one H2S molecule on free-standing graphene with a hexagonal pore made by removing one C6 ring by HSE06-D3(BJ) on r²SCAN+rVV10 geometries (remark: r2SCAN+rVV10 missed its lab check on the few such cases measured; the molecule can also react with the sheet) -> adsorption energy at the physisorption minimum (negative for binding) -0.289 eV
non-crystalline In-Zn oxide of metal composition In:Zn = 1:1, hydroxyl's O at interstitial H (charge +1) by LAK ΔSCF on r²SCAN geometries (remark: a learned potential made the glass; without the cell's charged background, about 0.2 eV higher per unit of positive charge; some sites aren't minima in HSE06; some sites include a lasting rearrangement of the glass) -> mean O 1s binding energy of 28 sites minus that of all O atoms in the defect-free film 1.65 eV, lowest O 1s core-level shift among 28 sites, relative to the mean O 1s binding energy of the defect-free film 0.75 eV, O 1s BE shift vs. the defect-free film's O mean (highest of 28 sites) 2.34 eV, O 1s core-level binding energy shift relative to the O average in the defect-free film, averaged over the 9 sites bonded to 2 In and 1 Zn 1.49 eV, O 1s core-level shift (CLS) averaged over the 8 sites with 3 In as bonded neighbours and referenced to the mean O binding energy in the defect-free film 1.71 eV, O 1s core-level binding energy shift relative to the O average in the defect-free film, averaged over the 6 sites bonded to 1 In and 2 Zn 1.93 eV
Si2H6 adsorbed on Ru(0001) precovered with 3.1 Me-amd per nm², 1.59 nm² cell, Me-amd: N,N'-dimethylacetamidinate by optB88-vdW//rev-vdW-DF2 (remark: a rough estimate, and no saddle) -> energy required to push the molecule through the adsorbed layer, relative to the gas 0.25 eV
anatase TiO2 in I41/amd, Co on Ti's site, charge +2, spin 3/2, about C1 symmetry, nucleus: Co with 6 O at 1.76 to 1.93 Å, part of the defect and with the most spin by HSE (remark: transition-metal guests' couplings missed their lab check; a lower, rearranged state exists; the orbital term is left out, and may be large) -> isotropic HFC a_iso for cobalt-59 -75.0 MHz, axial hyperfine interaction constant b for Co-59 (A∥ = a + 2b) -46.6 MHz
hexagonal GeO2, substitutional Nb impurity at the Ge site by r²SCAN with HSE06 band edges (remark: this method missed its lab check) -> max. stable charge state q 1 e, q_min (lowest stable charge state) -1 e
CH3N(CH2)CH2CH2N(CH3)CH3 on the Co/Si-terminated (110) surface of CoSi2 by RPBE//rev-vdW-DF2 (remark: the same calculation in rev-vdW-DF2 missed its lab check) -> formation energy w.r.t. CH4(g) + NH3(g) + H2(g) 7.68 eV
the reaction SiH3N(CH3)2* → N(CH3)2* + SiH3* on Ni-terminated δ-Ni2Si(100) (axes b < a < c) precovered with 22.9 Ni per nm², 1.05 nm² cell by harmonic transition-state theory on optB88-vdW//rev-vdW-DF2 (remark: the same calculation in rev-vdW-DF2 missed its lab check on clean surfaces' barriers; a pose with a barely broken bond is lower; an adsorbed state may be short-lived; it may split as it lands; may be too fast, as any rise to the separated fragments isn't counted) -> log10(kf/s⁻¹) at 200 °C 1.1, log10(kf/s⁻¹) at 300 °C 3.1, log10(kf/s⁻¹) at 400 °C 4.5
*Al(C2H5)3 + *RuCl4 → *Al(C2H5)3Cl + *RuCl3 on the mixed Al/Ru-terminated RuAl(110) surface by RPBE//rev-vdW-DF2 (remark: close to its periodic image, so may depend on the cell's size; the path's real top is probably higher; only an estimate, as no saddle converged; further bonds break past the saddle) -> activation barrier from reactants adsorbed at infinite separation 2.30 eV